Relaxed structures from a DFT study of these cases:
- an As dangling bond (backed by one As, one Ga and one In) with added S near the interface of Al2O3 on As-terminated In0.5Ga0.5As(001)
- an As dangling bond (backed by one As, one Ga and one In) near the interface of Al2O3 on As-terminated In0.5Ga0.5As(001)

They can include metastable forms and reference structures, such as a clean host or a free molecule. Learned potentials proposed many of the starting structures, and made any amorphous part.

A periodic cell (Al58As56Ga24H3In24O81S, net moment 1 μB), relaxed in r2SCAN:
247
Lattice="11.849 0 0 0 11.7451 0 -0.5169 -0.4714 31.2563" pbc="T T T"
As 0.944 0.766 0.238
As 7.931 2.075 0.218
As 4.15 4.736 0.216
As 8.133 7.762 0.266
As 10.699 4.908 0.414
H 5.258 5.767 0.362
As 0.722 6.569 0.494
As 3.494 9.396 0.645
As 9.619 9.729 0.632
In -0.009 2.809 1.558
In 5.823 8.759 1.556
Ga 2.685 11.519 1.604
Ga 8.543 0.042 1.741
In 5.751 2.991 1.687
Ga 2.658 5.768 1.914
Ga 9.042 5.993 1.875
In 11.726 8.671 1.884
As 4.142 1.356 3.022
As 10.112 1.439 3.099
As 7.427 4.464 3.115
As 4.221 7.244 3.193
As 7.282 10.219 3.215
As 1.45 4.167 3.306
As 1.433 10.19 3.31
As 10.18 7.344 3.524
In 5.699 -0.021 4.65
Ga 8.732 2.885 4.58
In 11.628 -0.056 4.664
Ga 2.889 2.783 4.682
In 5.763 5.777 4.696
Ga 2.849 8.701 4.684
In 11.766 5.705 4.79
Ga 8.694 8.814 4.772
As 1.461 1.359 6.135
As 7.366 1.425 6.092
As 4.214 4.266 6.169
As 10.063 4.289 6.167
As 1.503 7.25 6.182
As 7.33 7.291 6.17
As 4.17 10.215 6.156
As 10.083 10.251 6.204
Ga 2.805 -0.088 7.632
Ga 8.721 -0.017 7.611
In -0.126 2.846 7.608
Ga 2.856 5.773 7.611
Ga 8.718 5.819 7.608
In 11.709 8.731 7.618
In 5.814 2.845 7.656
In 5.766 8.77 7.657
As 4.185 1.384 9.107
As 10.108 1.405 9.085
As 1.454 4.354 9.068
As 7.375 4.367 9.112
As 4.199 7.236 9.094
As 10.08 7.282 9.089
As 1.454 10.195 9.106
As 7.388 10.251 9.095
Ga 2.831 2.908 10.527
Ga 8.771 2.902 10.532
In 11.672 5.795 10.542
Ga 2.816 8.685 10.538
In -0.143 -0.062 10.559
In 5.81 -0.051 10.595
In 5.785 5.819 10.627
Ga 8.738 8.781 10.576
As 1.435 1.486 11.97
As 7.413 1.484 12.022
As 1.407 7.25 12.013
As 4.237 10.12 11.964
As 4.169 4.335 12.079
As 10.123 4.312 12.054
As 7.396 7.303 12.084
As 10.134 10.226 12.059
Ga 2.858 -0.061 13.238
Ga 8.81 0.049 13.466
Ga 2.711 5.769 13.508
Ga 8.772 5.799 13.502
In -0.112 8.747 13.539
In -0.119 2.895 13.579
In 5.851 2.933 13.561
In 5.752 8.701 13.608
As 4.198 1.307 14.758
As 1.476 10.416 14.761
As 7.441 10.343 14.866
As 10.16 7.209 15.032
As 3.968 7.259 14.989
As 10.117 1.485 15.097
As 1.43 4.321 15.145
As 7.334 4.529 15.08
Ga 8.69 8.774 16.279
Ga 2.865 9.095 16.319
In 5.689 -0.11 16.363
Ga 2.855 2.613 16.362
In -0.024 0.026 16.508
Ga 8.693 3.027 16.482
In 5.452 5.777 16.58
In -0.166 5.794 16.71
As 6.61 7.992 17.535
H 8.493 0.393 17.735
As 4.615 3.537 17.738
As 10.705 9.655 17.677
As 2.166 0.69 17.765
As 7.367 1.413 17.764
As 4.79 9.688 17.886
As 1.146 9.035 18.225
As 9.972 4.466 18.258
S 1.412 6.823 18.449
Al 2.991 3.84 19.426
O 1.342 4.395 19.744
O 6.854 5.858 19.82
O 9.592 11.348 19.767
Al -0.229 3.581 19.859
Al 6.899 7.776 19.939
O -0.05 1.809 19.955
Al 8.614 5.656 19.975
Al 1.573 0.987 20.102
Al 7.425 1.695 20.204
O 6.915 9.525 20.249
O 4.457 0.281 20.329
O 8.774 7.428 20.395
Al 10.365 0.92 20.513
O 9.115 2.229 20.52
O 3.762 5.12 20.477
Al 8.286 10.588 20.565
Al 5.563 10.728 20.575
O 2.748 2.414 20.679
O 6.044 2.73 20.71
Al 4.472 1.869 20.84
Al 5.407 5.691 20.839
Al 1.991 5.871 20.798
O 7.073 0.102 20.905
O 5.398 7.454 21.066
O 1.155 -0.18 21.311
O 2.579 7.47 21.416
O 11.106 3.758 21.587
O 8.71 4.887 21.592
O 0.276 6.353 21.557
Al 9.839 8.171 21.677
O -0.333 8.847 21.859
O 9.095 9.788 21.918
Al 9.306 3.248 22.006
Al 4.085 8.25 22.006
O 4.687 9.968 22.001
O 10.488 0.65 22.289
O 1.953 4.766 22.377
O 6.201 5.085 22.374
Al 1.047 7.772 22.393
Al 0.637 10.339 22.386
O 4.386 2.625 22.526
Al 6.15 3.292 22.46
O 7.753 2.483 22.614
Al 0.173 4.932 22.573
Al 2.676 3.219 22.692
Al 7.891 5.839 22.907
O 9.252 7.096 22.992
O 1.902 9.327 23.055
Al 9.72 10.768 23.249
Al 11.397 1.803 23.308
O 1.21 2.431 23.279
Al 4.755 10.918 23.56
O 5.857 0.698 23.73
O 10.047 2.91 23.67
O 4.073 7.663 23.72
O 11.395 10.657 23.844
O 8.438 -0.043 24.003
Al 7.445 1.42 24
O 3.502 0.468 24.099
O 1.202 7.21 24.091
O 7.061 6.993 24.229
O 6.102 3.109 24.308
O 11.42 5.09 24.273
Al 4.597 1.904 24.411
O 8.29 4.795 24.363
O 6.099 9.95 24.357
O 3.186 3.284 24.595
Al 8.778 7.649 24.629
Al 2.55 8.496 24.563
O 9.026 9.374 24.553
Al 5.366 7.136 24.781
O 3.732 9.92 24.848
Al 9.936 4.229 24.868
O -0.028 1.358 24.983
Al 7.676 10.387 24.954
Al 6.664 4.587 25.103
Al 1.509 2.376 25.176
O 5.1 5.431 25.268
Al 0.803 5.966 25.313
Al -0.139 -0.319 25.398
Al 2.993 -0.333 25.659
O 7.869 1.612 25.794
Al 3.589 4.573 25.801
O 2.474 5.864 25.939
O 9.539 6.897 25.966
Al 5.278 9.803 25.98
O 1.337 10.712 25.963
O 4.907 1.942 26.241
O 0.953 3.684 26.206
O 2.433 1.281 26.254
O 5.303 8.043 26.312
O 2.202 8.394 26.322
O 9.839 3.405 26.427
O 10.304 0.001 26.471
Al 9.495 1.617 26.587
O 7.067 10.215 26.591
Al 6.527 2.287 26.741
O 6.811 4.049 26.75
O 0.281 6.632 26.888
O 4.39 11.081 26.865
Al 10.585 7.481 27.224
O 11.123 9.189 27.254
Al 1.115 9.51 27.347
O 3.481 3.813 27.445
Al 3.47 1.995 27.519
Al 2.12 6.935 27.464
Al 1.076 3.624 27.954
Al 5.186 7.574 28.046
Al 10.589 10.763 27.973
O 3.811 6.485 28.249
Al 9.667 3.668 28.271
Al 6.737 4.801 28.346
Al 7.648 9.979 28.254
O 9.346 1.895 28.357
O 6.864 1.969 28.405
O 6.568 6.536 28.434
O 8.364 8.43 28.378
O 0.418 11.074 28.394
O 1.812 2.089 28.586
Al 4.719 11.18 28.631
O 11.324 4.06 28.667
O 1.659 5.24 28.704
O 1.748 8.395 28.665
O 9.013 11.077 28.697
O 8.445 4.866 28.764
O 10.322 6.717 28.828
O 4.677 9.118 28.769
O 4.417 1.299 28.891
Al 3.589 4.851 28.97
O 6.512 11.135 29.014
Al 8.423 6.824 29.091
Al 7.973 0.769 29.19
O 5.398 4.049 29.203
O 2.936 10.995 29.153
Al 1.517 0.422 29.331
Al -0.118 5.68 29.364
Al 3.035 9.237 29.574
Al 5.644 2.308 29.681
H 9.524 9.448 30.457

A periodic cell (Al58As56Ga24H3In24O81S, net moment 1 μB), relaxed in r2SCAN:
247
Lattice="11.849 0 0 0 11.7451 0 -0.5169 -0.4714 31.2563" pbc="T T T"
As 0.936 0.758 0.25
As 7.955 2.088 0.22
As 4.142 4.69 0.187
As 10.648 4.831 0.334
As 0.654 6.51 0.317
As 8.158 7.72 0.258
H 5.225 5.74 0.386
As 9.617 9.705 0.611
As 4.041 9.981 0.666
In 11.799 2.801 1.555
Ga 8.553 0.02 1.711
In 5.76 2.983 1.653
In 5.995 8.622 1.696
Ga 2.638 11.689 1.745
Ga 2.56 5.706 1.786
Ga 9.063 5.931 1.849
In 11.717 8.575 1.798
As 4.176 1.403 3.078
As 10.102 1.406 3.083
As 7.424 4.442 3.086
As 4.125 7.219 3.074
As 1.427 10.11 3.228
As 1.428 4.152 3.277
As 7.349 10.216 3.261
As 10.188 7.306 3.488
Ga 8.72 2.851 4.565
In 5.746 5.78 4.62
In 11.634 11.638 4.616
In 5.701 -0.062 4.662
Ga 2.881 2.804 4.692
Ga 2.84 8.676 4.653
In 11.749 5.672 4.775
Ga 8.738 8.776 4.786
As 1.466 1.309 6.085
As 7.372 1.387 6.069
As 10.059 4.237 6.136
As 4.224 4.276 6.135
As 1.505 7.208 6.137
As 7.325 7.252 6.125
As 4.165 10.158 6.12
As 10.127 10.205 6.196
Ga 8.728 -0.07 7.585
In 5.81 2.808 7.625
In 11.714 2.777 7.575
Ga 2.842 5.739 7.591
Ga 8.705 5.755 7.578
In -0.115 8.669 7.62
In 5.764 8.714 7.634
Ga 2.801 11.6 7.602
As 1.454 4.281 9.019
As 10.093 7.198 9.044
As 7.389 10.195 9.049
As 4.196 1.312 9.055
As 10.11 1.337 9.051
As 7.377 4.301 9.083
As 4.182 7.19 9.053
As 1.475 10.135 9.088
In -0.148 -0.14 10.53
Ga 2.823 2.812 10.479
Ga 8.767 2.816 10.512
In 11.666 5.691 10.525
Ga 2.829 8.623 10.544
Ga 8.747 8.708 10.516
In 5.811 -0.122 10.582
In 5.743 5.741 10.566
As 1.432 1.397 11.93
As 7.423 1.396 12.01
As 4.173 4.216 12.008
As 10.13 4.187 12.031
As 1.414 7.152 11.972
As 7.37 7.224 11.959
As 4.255 10.049 11.973
As 10.121 10.153 12.003
Ga 2.85 -0.128 13.235
Ga 2.722 5.633 13.444
Ga 8.7 5.697 13.372
Ga 8.826 -0.038 13.481
In 5.839 2.836 13.541
In -0.151 8.635 13.469
In -0.131 2.735 13.598
In 5.857 8.64 13.582
As 1.465 10.275 14.701
As 4.188 1.235 14.754
As 4.117 7.058 14.838
As 10 7.128 14.835
As 7.525 10.244 14.905
As 7.39 4.386 15.026
As 1.446 4.184 15.102
As 10.185 1.286 15.174
Ga 2.952 8.867 16.045
In 5.699 -0.209 16.319
Ga 2.809 2.432 16.414
In 11.498 5.657 16.396
Ga 8.857 8.716 16.385
Ga 8.746 2.904 16.494
In 5.589 5.671 16.552
In 0.006 11.413 16.637
As 0.942 7.798 17.204
As 6.593 7.966 17.496
As 4.649 9.619 17.734
H 8.412 0.336 17.779
As 2.183 0.501 17.82
As 7.311 1.375 17.778
As 4.488 3.525 17.798
As 10.858 9.293 17.966
As 9.997 4.473 18.248
S 2.412 7.139 18.814
Al 2.934 4.885 18.893
O 1.392 4.53 19.748
O 9.596 11.411 19.705
O 6.846 5.937 19.832
O -0.055 1.853 19.916
Al -0.128 3.639 19.854
Al 6.877 7.873 19.916
Al 8.605 5.729 19.955
Al 1.53 0.97 20.13
O 4.613 0.445 20.221
Al 7.39 1.766 20.233
O 6.875 9.651 20.18
O 8.75 7.506 20.389
Al 10.35 0.987 20.47
O 9.097 2.293 20.483
O 3.808 5.258 20.495
Al 8.301 10.657 20.519
Al 4.378 2.085 20.591
O 6.039 2.866 20.654
Al 5.617 10.894 20.685
O 2.597 2.23 20.867
Al 5.439 5.79 20.889
O 7.145 0.179 21.007
Al 2.066 5.9 21.014
O 5.446 7.558 21.139
O 1.053 -0.247 21.274
O 11.129 3.789 21.576
O 8.729 4.954 21.574
O 0.327 6.377 21.663
O 2.612 7.486 21.695
Al 9.825 8.233 21.667
O 9.097 9.858 21.885
Al 9.304 3.3 21.964
O -0.35 8.842 21.963
O 4.668 10.079 22.03
Al 4.131 8.321 22.096
O 10.442 0.723 22.265
Al 6.105 3.351 22.417
O 1.958 4.708 22.434
O 6.221 5.157 22.41
Al 0.603 10.342 22.431
O 4.38 2.718 22.472
Al 2.601 3.079 22.483
O 7.726 2.554 22.574
Al 0.18 4.922 22.617
Al 1.024 7.782 22.565
Al 7.903 5.891 22.898
O 9.242 7.156 22.981
O 1.826 9.368 23.212
Al 9.7 10.871 23.205
Al 11.354 1.826 23.339
O 1.178 2.42 23.327
O 10.016 2.958 23.648
Al 4.736 11.001 23.598
O 5.833 0.757 23.74
O 4.112 7.758 23.819
O 11.363 10.783 23.854
O 8.416 0.027 23.984
Al 7.423 1.495 23.967
O 3.474 0.53 24.122
O 6.099 3.153 24.296
O 11.423 5.096 24.316
O 7.082 7.057 24.265
O 1.195 7.2 24.264
Al 4.571 1.987 24.377
O 8.293 4.852 24.361
O 6.083 10.015 24.376
O 9.014 9.445 24.541
Al 8.789 7.721 24.611
O 3.196 3.301 24.655
Al 2.553 8.526 24.654
Al 5.407 7.2 24.84
Al 9.918 4.263 24.851
O 3.72 9.986 24.901
Al 7.67 10.462 24.945
O -0.099 1.468 25.071
Al 6.665 4.63 25.077
Al 1.527 2.461 25.168
O 5.12 5.491 25.293
Al -0.147 -0.242 25.418
Al 0.835 5.851 25.443
Al 2.97 -0.27 25.68
O 7.897 1.672 25.77
Al 3.619 4.61 25.801
O 9.592 6.976 25.932
O 2.537 5.93 26.031
Al 5.276 9.879 26
O 1.316 10.765 26.002
O 4.923 1.955 26.239
O 0.998 3.835 26.192
O 2.399 1.341 26.283
O 9.854 3.46 26.42
O 5.333 8.121 26.365
O 2.216 8.456 26.427
O 10.29 0.018 26.493
Al 9.532 1.668 26.553
O 7.068 10.322 26.594
Al 6.545 2.319 26.71
O 6.817 4.082 26.726
O 4.367 11.135 26.91
O 0.295 6.594 27.088
Al 10.582 7.554 27.211
O 11.146 9.232 27.297
Al 1.124 9.575 27.41
Al 3.513 2.027 27.497
O 3.52 3.84 27.455
Al 2.211 6.985 27.526
Al 1.138 3.669 27.961
Al 10.591 10.812 27.992
Al 5.241 7.63 28.082
O 9.383 1.936 28.341
Al 9.703 3.712 28.26
Al 6.769 4.815 28.322
O 3.87 6.546 28.328
Al 7.637 10.058 28.252
O 6.887 2.019 28.388
O 6.599 6.551 28.423
O 8.292 8.491 28.384
O 0.419 11.118 28.437
O 1.819 2.131 28.606
O 11.366 4.148 28.603
O 8.47 4.898 28.74
O 1.754 5.262 28.708
O 9.022 11.119 28.729
Al 4.728 11.242 28.659
O 10.264 6.803 28.8
O 1.759 8.428 28.766
O 4.696 9.158 28.823
O 4.424 1.347 28.908
Al 3.645 4.874 28.97
Al 8.404 6.865 29.045
O 6.512 11.201 29.033
Al -0.049 5.837 29.069
Al 8.01 0.837 29.174
O 5.437 4.09 29.214
O 2.937 11.034 29.191
Al 1.526 0.476 29.349
Al 3.063 9.281 29.597
Al 5.672 2.347 29.669
H 9.48 9.422 30.425

A periodic cell (Al58As56Ga24H3In24O81S, charge +1), relaxed in r2SCAN:
247
Lattice="11.849 0 0 0 11.7451 0 -0.5169 -0.4714 31.2563" pbc="T T T"
As 7.954 2.112 0.206
As 4.127 4.719 0.178
As 0.587 6.538 0.236
As 8.292 7.762 0.199
As 0.931 0.734 0.29
As 10.624 4.827 0.304
H 5.211 5.765 0.378
As 9.703 9.781 0.584
As 3.77 9.548 0.918
In 6.219 8.855 1.426
In -0.012 2.841 1.547
In 5.71 2.989 1.593
Ga 8.59 0.093 1.695
Ga 2.472 5.787 1.657
Ga 9.094 5.958 1.837
In 11.741 8.602 1.787
Ga 2.58 11.635 1.834
As 3.883 7.644 2.614
As 4.168 1.403 3.042
As 7.401 4.477 2.994
As 10.092 1.513 3.071
As 1.452 4.245 3.236
As 7.387 10.295 3.238
As 1.278 10.207 3.318
As 10.198 7.34 3.472
In 5.703 -0.016 4.647
Ga 2.883 2.855 4.623
Ga 8.698 2.922 4.565
Ga 2.754 8.777 4.621
In 11.555 0.048 4.682
In 5.947 5.783 4.703
Ga 8.781 8.85 4.749
In 11.754 5.711 4.769
As 1.48 1.407 6.075
As 7.358 1.447 6.051
As 10.051 4.296 6.127
As 4.206 4.386 6.051
As 1.507 7.262 6.112
As 7.369 7.383 6.146
As 4.151 10.205 6.081
As 10.108 10.275 6.211
Ga 2.806 -0.079 7.577
Ga 8.704 -0.007 7.598
In 11.712 2.847 7.585
In 5.805 2.899 7.59
Ga 2.839 5.817 7.584
Ga 8.728 5.813 7.596
In -0.103 8.736 7.607
In 5.733 8.797 7.644
As 4.196 1.391 9.017
As 10.109 1.391 9.042
As 1.462 4.35 9.006
As 4.186 7.242 9.05
As 10.107 7.269 9.038
As 7.375 4.362 9.069
As 1.484 10.203 9.068
As 7.373 10.258 9.053
In -0.148 -0.09 10.528
Ga 2.822 2.868 10.472
Ga 8.766 2.867 10.507
In 11.672 5.752 10.527
Ga 2.828 8.684 10.536
Ga 8.744 8.765 10.518
In 5.801 -0.044 10.576
In 5.745 5.792 10.574
As 1.435 1.447 11.919
As 7.426 1.45 12.005
As 10.135 4.237 12.015
As 4.175 4.261 12.001
As 1.419 7.212 11.964
As 7.378 7.272 11.953
As 4.256 10.108 11.954
As 10.124 10.2 11.998
Ga 2.846 -0.086 13.232
Ga 2.721 5.68 13.437
Ga 8.706 5.738 13.37
Ga 8.825 0.005 13.481
In 5.839 2.879 13.547
In -0.153 8.678 13.476
In -0.133 2.778 13.592
In 5.858 8.693 13.571
As 4.189 1.269 14.747
As 1.471 10.312 14.7
As 4.121 7.107 14.818
As 10.003 7.163 14.837
As 7.526 10.281 14.901
As 7.398 4.424 15.019
As 1.447 4.227 15.088
As 10.189 1.321 15.165
Ga 2.954 8.897 16.05
In 5.691 -0.181 16.319
Ga 2.815 2.476 16.404
In 11.5 5.687 16.399
Ga 8.858 8.75 16.389
Ga 8.748 2.932 16.492
In 5.583 5.71 16.529
In 0.011 11.445 16.636
As 0.953 7.82 17.211
As 6.599 7.985 17.496
As 4.658 9.639 17.737
H 8.413 0.353 17.763
As 2.191 0.538 17.81
As 7.311 1.394 17.768
As 4.507 3.57 17.763
As 10.866 9.322 17.966
As 10.009 4.472 18.243
S 2.408 7.145 18.828
Al 2.936 4.888 18.89
O 9.584 11.394 19.702
O 1.398 4.514 19.75
O 6.845 5.915 19.829
O -0.059 1.832 19.919
Al -0.122 3.62 19.852
Al 6.877 7.848 19.919
Al 8.605 5.709 19.955
Al 1.527 0.95 20.131
O 4.589 0.402 20.242
Al 7.381 1.746 20.226
O 6.872 9.622 20.194
O 8.753 7.484 20.384
Al 10.342 0.968 20.466
O 9.089 2.273 20.483
O 3.805 5.239 20.5
Al 8.294 10.634 20.521
Al 4.37 2.033 20.645
O 6.018 2.83 20.665
Al 5.609 10.858 20.691
O 2.592 2.206 20.885
Al 5.439 5.761 20.889
O 7.134 0.158 20.998
Al 2.069 5.868 21.029
O 5.449 7.526 21.15
O 1.053 -0.275 21.27
O 11.127 3.765 21.574
O 8.724 4.93 21.574
O 0.33 6.348 21.676
O 2.616 7.451 21.718
Al 9.823 8.207 21.667
O 9.096 9.834 21.885
Al 9.301 3.277 21.963
O -0.349 8.812 21.967
O 4.67 10.041 22.045
Al 4.137 8.283 22.112
O 10.436 0.696 22.263
Al 6.1 3.321 22.428
O 1.956 4.674 22.449
O 6.215 5.125 22.415
Al 0.608 10.312 22.427
O 4.375 2.674 22.495
Al 2.594 3.046 22.505
O 7.721 2.53 22.579
Al 0.178 4.891 22.622
Al 1.023 7.753 22.576
Al 7.896 5.862 22.901
O 9.226 7.132 22.978
O 1.825 9.341 23.224
Al 9.703 10.852 23.194
Al 11.347 1.795 23.344
O 1.173 2.378 23.344
O 10.014 2.933 23.646
Al 4.736 10.961 23.609
O 5.836 0.718 23.745
O 4.113 7.729 23.843
O 11.363 10.754 23.85
O 8.415 -0.009 23.981
Al 7.428 1.46 23.962
O 3.474 0.486 24.14
O 6.093 3.118 24.312
O 11.429 5.059 24.325
O 7.077 7.023 24.289
O 1.19 7.176 24.281
Al 4.57 1.941 24.384
O 8.287 4.821 24.364
O 6.077 9.975 24.399
Al 8.783 7.691 24.611
O 9.009 9.413 24.564
O 3.194 3.253 24.669
Al 2.552 8.495 24.663
Al 9.914 4.237 24.851
Al 5.406 7.177 24.871
O 3.723 9.955 24.924
Al 7.666 10.434 24.952
O -0.121 1.431 25.081
Al 6.662 4.601 25.085
Al 1.52 2.417 25.183
O 5.117 5.462 25.316
Al -0.148 -0.287 25.418
Al 0.833 5.819 25.446
Al 2.958 -0.316 25.697
O 7.918 1.639 25.759
Al 3.619 4.565 25.808
O 9.611 6.933 25.912
O 2.53 5.878 26.038
Al 5.268 9.856 26.026
O 1.308 10.714 26.013
O 4.928 1.87 26.246
O 0.995 3.776 26.217
O 2.389 1.292 26.299
O 9.857 3.43 26.417
O 5.335 8.101 26.408
O 2.227 8.409 26.441
O 10.312 -0.022 26.52
Al 9.556 1.633 26.54
O 7.053 10.341 26.607
Al 6.553 2.267 26.689
O 6.808 4.033 26.732
O 4.303 11.037 26.998
O 0.296 6.555 27.108
Al 10.575 7.536 27.195
O 11.163 9.199 27.318
Al 1.141 9.52 27.425
Al 3.524 1.961 27.5
O 3.534 3.776 27.456
Al 2.229 6.936 27.529
Al 1.139 3.595 27.981
Al 10.627 10.783 28.016
Al 5.241 7.585 28.116
Al 9.705 3.678 28.246
Al 7.65 10.029 28.247
O 9.391 1.902 28.337
Al 6.766 4.766 28.326
O 3.878 6.486 28.327
O 8.3 8.454 28.322
O 6.886 1.937 28.365
O 6.6 6.505 28.447
O 0.474 11.056 28.476
O 1.834 2.063 28.642
O 11.366 4.101 28.608
O 8.469 4.859 28.728
O 1.761 5.2 28.705
O 9.04 11.084 28.741
Al 4.721 11.154 28.739
O 10.253 6.762 28.766
O 1.775 8.368 28.785
O 4.416 1.274 28.926
Al 3.644 4.815 28.961
Al -0.045 5.81 28.988
Al 8.412 6.83 28.991
O 4.693 9.064 28.95
O 6.514 11.123 29.082
Al 8.038 0.808 29.169
O 5.443 4.025 29.219
Al 1.568 0.411 29.417
O 2.991 10.935 29.438
Al 5.682 2.28 29.64
Al 3.059 9.15 29.709
H 9.592 9.481 30.404

A periodic cell (Al58As56Ga24H3In24O81S, net moment 1 μB), relaxed in r2SCAN:
247
Lattice="11.849 0 0 0 11.7451 0 -0.5169 -0.4714 31.2563" pbc="T T T"
As 0.93 0.759 0.244
As 7.949 2.084 0.223
As 4.136 4.681 0.183
As 10.637 4.823 0.33
As 0.646 6.5 0.317
As 8.149 7.72 0.257
H 5.221 5.728 0.385
As 9.607 9.703 0.617
As 4.025 9.972 0.673
In 11.787 2.795 1.557
Ga 8.541 0.016 1.721
In 5.747 2.974 1.66
In 5.981 8.617 1.7
Ga 2.621 11.682 1.75
Ga 2.551 5.698 1.785
Ga 9.051 5.925 1.846
In 11.705 8.566 1.801
As 4.156 1.398 3.082
As 10.088 1.405 3.088
As 7.408 4.439 3.087
As 4.107 7.216 3.076
As 1.406 10.108 3.233
As 1.413 4.15 3.278
As 7.331 10.214 3.265
As 10.171 7.299 3.489
Ga 8.701 2.848 4.57
In 5.726 5.775 4.624
In 11.613 11.633 4.624
In 5.678 -0.068 4.669
Ga 2.859 2.8 4.696
Ga 2.818 8.671 4.659
In 11.73 5.666 4.779
Ga 8.718 8.771 4.787
As 1.44 1.31 6.09
As 7.347 1.386 6.072
As 10.036 4.237 6.142
As 4.198 4.275 6.139
As 1.479 7.207 6.143
As 7.299 7.252 6.127
As 4.139 10.156 6.128
As 10.099 10.203 6.2
Ga 8.698 -0.073 7.592
In 5.781 2.805 7.629
In 11.687 2.776 7.586
Ga 2.814 5.737 7.598
Ga 8.676 5.755 7.583
In 5.736 8.71 7.643
In 11.702 8.667 7.626
Ga 2.771 11.601 7.608
As 1.421 4.286 9.029
As 4.161 1.317 9.059
As 10.078 1.336 9.056
As 7.344 4.304 9.084
As 4.151 7.189 9.061
As 10.056 7.202 9.051
As 1.437 10.138 9.09
As 7.356 10.195 9.058
In 11.664 -0.141 10.542
Ga 2.788 2.816 10.491
Ga 8.732 2.819 10.512
In 11.629 5.699 10.535
Ga 2.787 8.623 10.544
Ga 8.709 8.708 10.533
In 5.77 -0.123 10.587
In 5.712 5.738 10.578
As 1.395 1.399 11.939
As 7.378 1.406 12.005
As 4.133 4.223 12.023
As 10.085 4.196 12.032
As 1.373 7.163 11.982
As 7.331 7.223 11.978
As 4.204 10.051 11.969
As 10.087 10.15 12.018
Ga 2.801 -0.136 13.249
Ga 8.663 5.698 13.396
Ga 8.774 -0.033 13.469
Ga 2.68 5.645 13.458
In -0.187 8.637 13.503
In -0.164 2.759 13.591
In 5.798 2.837 13.554
In 5.782 8.63 13.58
As 1.433 10.278 14.736
As 4.143 1.232 14.759
As 4.042 7.08 14.874
As 9.977 7.11 14.861
As 7.441 10.251 14.871
As 7.309 4.415 15.048
As 10.131 1.312 15.139
As 1.402 4.204 15.111
Ga 2.851 8.841 16.143
In 5.625 -0.239 16.329
Ga 8.792 8.749 16.323
Ga 2.779 2.47 16.403
Ga 8.682 2.907 16.458
In 11.513 5.699 16.468
In 5.489 5.698 16.605
In -0.081 11.446 16.613
As 0.844 7.865 17.356
As 6.568 7.962 17.504
H 8.416 0.296 17.715
As 7.304 1.327 17.741
As 2.122 0.533 17.789
As 4.522 3.475 17.765
As 4.631 9.59 17.794
As 10.709 9.352 17.884
As 9.939 4.461 18.227
S 1.892 7.758 19.271
Al 2.95 3.973 19.436
O 1.309 4.572 19.704
O 9.569 11.431 19.729
Al -0.221 3.664 19.843
O 6.827 5.893 19.831
Al 6.873 7.823 19.918
O -0.038 1.879 19.953
Al 8.588 5.693 19.954
Al 1.558 1.004 20.097
Al 7.433 1.704 20.173
O 6.886 9.591 20.203
O 4.494 0.335 20.327
O 8.75 7.462 20.394
Al 10.362 0.984 20.481
O 9.105 2.279 20.503
O 3.771 5.161 20.521
Al 8.296 10.621 20.53
Al 4.476 1.961 20.728
O 2.712 2.483 20.661
O 6.081 2.775 20.688
Al 5.589 10.8 20.659
Al 1.969 6.001 20.838
Al 5.402 5.746 20.874
O 7.103 0.138 20.961
O 5.422 7.506 21.129
O 1.173 -0.14 21.345
O 11.103 3.812 21.576
O 8.707 4.923 21.575
Al 9.869 8.198 21.65
O 0.237 6.428 21.673
O 2.639 7.407 21.769
O 9.109 9.822 21.884
Al 9.309 3.287 21.986
O -0.328 8.895 21.965
Al 4.137 8.273 22.118
O 4.695 10.014 22.053
O 10.488 0.692 22.259
Al 6.155 3.323 22.438
O 1.916 4.769 22.365
O 6.213 5.123 22.4
Al 0.666 10.373 22.42
O 4.389 2.653 22.48
O 7.764 2.533 22.626
Al 2.666 3.224 22.59
Al 0.157 4.962 22.599
Al 1.03 7.795 22.561
Al 7.907 5.877 22.892
O 9.261 7.13 22.974
O 1.874 9.37 23.193
Al 9.746 10.819 23.204
Al 11.411 1.815 23.303
O 1.238 2.422 23.273
Al 4.763 10.965 23.598
O 5.868 0.733 23.745
O 10.062 2.931 23.652
O 4.13 7.742 23.85
O 11.408 10.768 23.858
O 8.461 -0.012 23.985
Al 7.465 1.444 23.98
O 3.51 0.509 24.122
O 6.089 3.152 24.299
O 11.431 5.096 24.317
O 7.1 7.03 24.265
O 1.182 7.231 24.271
Al 4.604 1.955 24.387
O 8.309 4.827 24.354
O 6.114 9.989 24.382
O 9.052 9.412 24.546
O 3.209 3.332 24.591
Al 8.819 7.689 24.605
Al 2.57 8.522 24.654
Al 9.939 4.238 24.851
Al 5.43 7.193 24.858
O 3.749 9.975 24.912
Al 7.705 10.426 24.945
O -0.025 1.449 25.022
Al 1.545 2.449 25.147
Al 6.68 4.621 25.079
O 5.137 5.485 25.31
Al -0.109 -0.244 25.412
Al 0.832 5.876 25.432
Al 3 -0.279 25.683
O 7.904 1.647 25.776
Al 3.627 4.615 25.796
O 9.606 6.954 25.94
O 2.537 5.927 26.018
Al 5.305 9.871 26.007
O 1.347 10.765 26.014
O 4.932 1.958 26.236
O 1.019 3.812 26.179
O 2.436 1.348 26.259
O 9.868 3.438 26.423
O 5.365 8.116 26.38
O 2.235 8.451 26.43
O 10.334 0.04 26.492
Al 9.527 1.658 26.574
O 7.098 10.315 26.593
Al 6.556 2.311 26.714
O 6.84 4.07 26.727
O 4.398 11.132 26.914
O 0.305 6.595 27.087
Al 10.588 7.553 27.217
O 11.159 9.231 27.291
O 3.53 3.835 27.441
Al 1.141 9.568 27.412
Al 3.521 2.021 27.502
Al 2.22 6.979 27.524
Al 1.149 3.658 27.947
Al 10.612 10.814 27.987
Al 5.252 7.623 28.093
Al 9.714 3.706 28.269
Al 6.779 4.809 28.321
O 3.88 6.537 28.321
Al 7.661 10.047 28.252
O 9.385 1.932 28.356
O 6.892 2.004 28.389
O 6.61 6.543 28.429
O 8.316 8.479 28.379
O 0.438 11.109 28.44
O 1.834 2.119 28.592
O -0.469 4.139 28.596
O 8.48 4.892 28.74
O 1.765 5.252 28.698
O 9.04 11.117 28.718
Al 4.744 11.231 28.666
O 10.278 6.794 28.804
O 1.769 8.419 28.768
O 4.705 9.15 28.833
O 4.435 1.339 28.909
Al 3.653 4.866 28.965
O 6.531 11.185 29.035
Al -0.037 5.827 29.07
Al 8.418 6.856 29.05
Al 8.013 0.824 29.184
O 5.443 4.082 29.207
O 2.951 11.027 29.192
Al 1.54 0.469 29.354
Al 3.07 9.274 29.603
Al 5.681 2.341 29.673
H 9.472 9.428 30.433
